r2SCAN with spin–orbit coupling gives In3AgTi12 (space group P4/mmm) a magnetic anisotropy energy density of -0.13 MJ/m³, a MAE of -0.020 meV per magnetic atom and a μ₀M_spin of 0.69 T.
r2SCAN with spin–orbit coupling gives NiRhPd2 (space group P4/mmm) a magnetic anisotropy energy density of 0.85 MJ/m³, a MAE of 0.14 meV per magnetic atom, a magnetocrystalline anisotropy field μ₀H_A of 3.4 T, a κ (magnetic hardness) of 1.63 and a theoretical maximum energy product of 80 kJ/m³.
r2SCAN with spin–orbit coupling gives PtNi3 (space group I4/mmm) a magnetic anisotropy energy density of 3.92 MJ/m³, a MAE of 0.39 meV per magnetic atom, a magnetocrystalline anisotropy field μ₀H_A of 14 T, a κ (magnetic hardness) of 3.22 and a theoretical maximum energy product of 95 kJ/m³.
r2SCAN with spin–orbit coupling gives MnLiK2H6 (space group P-3m1) a magnetic anisotropy energy density of -0.40 MJ/m³ and a MAE of -0.33 meV per magnetic atom.
r2SCAN with spin–orbit coupling gives RhCoCa2N2 (space group Pmmm) a magnetic anisotropy energy density of 0.20 MJ/m³ and a MAE of 0.12 meV per magnetic atom.
r2SCAN with spin–orbit coupling gives NbMnPd14 (space group P4/mmm) a magnetic anisotropy energy density of 0.094 MJ/m³ and a MAE of 0.14 meV per magnetic atom.
r2SCAN with spin–orbit coupling predicts that RhCoFe4Si2 (space group P-4m2) has a magnetic anisotropy energy density of -0.14 MJ/m³ and a MAE of -0.016 meV per magnetic atom.
r2SCAN with spin–orbit coupling predicts that Zr3Mn2Al (space group P4/mmm) has a magnetic anisotropy energy density of -0.038 MJ/m³ and a MAE of -0.014 meV per magnetic atom.
r2SCAN with spin–orbit coupling gives Pd8Mn2S (space group P4/mmm) a magnetic anisotropy energy density of 0.056 MJ/m³ and a MAE of 0.029 meV per magnetic atom.
r2SCAN with spin–orbit coupling predicts that CoK5PoO2 (space group P4/mmm) has a magnetic anisotropy energy density of -0.47 MJ/m³ and a MAE of -0.76 meV per magnetic atom.
r2SCAN with spin–orbit coupling predicts that Al4Mn2Sc (space group I4/mmm) has a magnetic anisotropy energy density of 0.054 MJ/m³ and a MAE of 0.018 meV per magnetic atom.
r2SCAN with spin–orbit coupling predicts that AuFe2La5 (space group I4/mcm) has a magnetic anisotropy energy density of 1.75 MJ/m³ and a MAE of 1.2 meV per magnetic atom.
r2SCAN with spin–orbit coupling predicts that CuPt6Rh (space group P4/mmm) has a magnetic anisotropy energy density of 5.98 MJ/m³, a MAE of 4.4 meV per magnetic atom, a magnetocrystalline anisotropy field μ₀H_A of 58 T, a κ (magnetic hardness) of 10.56 and a theoretical maximum energy product of 13 kJ/m³.
r2SCAN with spin–orbit coupling predicts that Co5Hf6 (space group Immm) has a magnetic anisotropy energy density of 0.14 MJ/m³ and a MAE of 0.032 meV per magnetic atom.
r2SCAN with spin–orbit coupling gives orthorhombic MnCoSi (space group Pnma) a magnetic anisotropy energy density of 0.0058 MJ/m³ and a MAE of 0.0007 meV per magnetic atom.
r2SCAN with spin–orbit coupling predicts that Fe2TaSn (space group Fm-3m) has a magnetic anisotropy energy density of -0.58 MJ/m³ and a MAE of -0.11 meV per magnetic atom.